DFT results

Ti3Si2 (#127) by r2SCAN => mean ε2 of the transitions between bands from 800 to 2500 nm 29.5, mean absorption of a small sphere in water from 700 to 1350 nm 5.6 μm² per μm³, mean absorption of a small sphere in water from 400 to 700 nm 14.2 μm² per μm³
Ti9SnO20 (#82), element: O by HSE06, with a core hole and no reference => mean O 1s binding energy with a core hole in HSE06 526.28 eV
CaHg2 (#191), (10-11) facet by r2SCAN => work function 3.32 eV
Cd6PdO8 (#225), (100) facet by r2SCAN => surface energy 0.88 J/m²